## Sc-Pd-Cu compound ScPd2Cu (I4/mmm)
BEEF-vdW results
remark: doubtful: it includes the strain energy of another functional's geometry
formation energy per atom: -0.66 eV atom⁻¹

## InGa2P2Sb (Cm)
DFT (PBEsol) results
formation energy per atom: -0.18 eV atom⁻¹

## WO2Cl2 (tungsten dioxydichloride) (Cc), sheet, number of layers: 1
r2SCAN meta-GGA results
remark: doubtful: it includes the strain energy of another functional's geometry
formation energy per atom: -1.78 eV atom⁻¹

## Zn-In compound Zn2In3 (P4/mbm)
vdW-DF3-opt2 results
remark: doubtful: it includes the strain energy of another functional's geometry
formation energy per atom: 0.07 eV atom⁻¹

## ordered Rb4PtAs0.5P1.5 (Cm)
WC results
remark: doubtful: it includes the strain energy of another functional's geometry
formation energy per atom: -0.37 eV atom⁻¹

## Mg2Zn4S5Se (P1)
r2SCAN meta-GGA results
formation energy per atom: -1.17 eV atom⁻¹

## CuAgSi4P6 (Cm)
SOGGA results
formation energy per atom: -0.16 eV atom⁻¹

## GdPd2Ga3 (P6/mmm)
HSE06 hybrid DFT results
formation energy per atom: -0.88 eV atom⁻¹

## W-Cr compound W7Cr6 (R-3m)
MACE-MPA-0 (machine-learned potential) results
formation energy per atom: 0.08 eV atom⁻¹

## Ag-In compound Ag2In (Pnma)
DFT-LDA results
remark: doubtful: it includes the strain energy of another functional's geometry
formation energy per atom: -0.04 eV atom⁻¹

## ordered Hf0.2Zr0.8N (I4/mmm)
PET-OMat-S (machine-learned potential) results
formation energy per atom: -1.81 eV atom⁻¹

## LuVO3 perovskite
r2SCAN meta-GGA results
formation energy per atom: -3.28 eV atom⁻¹

## Pd-Cu-In-Sn compound Pd6Cu6InSn2 (C2/m)
DFT (PBEsol) results
formation energy per atom: -0.26 eV atom⁻¹

## Sc-Hf-Cu compound ScHfCu (P4/nmm)
N12 results
formation energy per atom: -0.09 eV atom⁻¹

## PbHg3Se4 (I-42m)
DFT-LDA results
remark: doubtful: it includes the strain energy of another functional's geometry
formation energy per atom: -0.16 eV atom⁻¹

## Cr-Fe-Pd-Pt compound CrFePd3Pt3 (Amm2)
DFT (PBEsol) results
formation energy per atom: -0.14 eV atom⁻¹

## Ba-Ca-Zn compound BaCaZn (C2/m)
SCAN+rVV10 results
remark: doubtful: it includes the strain energy of another functional's geometry
formation energy per atom: -0.12 eV atom⁻¹

## Zr-Fe-Co compound Zr5Fe4Co (P4/mmm)
PET-OMat-S (machine-learned potential) results
formation energy per atom: -0.24 eV atom⁻¹

## Mg3N2 (trimagnesium dinitride) (Ia-3)
r²SCAN+rVV10 results
formation energy per atom: -0.96 eV atom⁻¹
experiment: formation enthalpy -460.66 kJ/mol (298 K)

## Zr-Ti-Nb compound ZrTi3Nb3 (P21/m)
HSE06 hybrid DFT results
remark: doubtful: it includes the strain energy of another functional's geometry
formation energy per atom: 0.10 eV atom⁻¹

## strontium platinum gallium germanide (SrPt2GaGe) (P4/nmm)
r²SCAN+D3(BJ) results
formation energy per atom: -0.90 eV atom⁻¹

## In2HfSiO7 (Cm)
HSE06 hybrid DFT results
remark: doubtful: it includes the strain energy of another functional's geometry
formation energy per atom: -2.52 eV atom⁻¹

## Ti4Ta4W3 (C2/m)
r²SCAN+SOC results
remark: doubtful: it includes the strain energy of another functional's geometry
formation energy per atom: -0.01 eV atom⁻¹

## HfZr2S3Se3 (Cm)
rev-vdW-DF2 results
formation energy per atom: -1.54 eV atom⁻¹